## Pt1 Ru4 Y5 (P4/mmm)
r2SCAN results
states at the Fermi level: 0.49 per eV per atom

## Ag2 Rb2 Te4 Th1 (C2/m)
r2SCAN + SOC results
valence spin splitting: 0.00 meV
valence spin splitting coefficient α: 0.00 eV Å
conduction spin splitting: 0.00 meV
conduction spin splitting coefficient α: 0.00 eV Å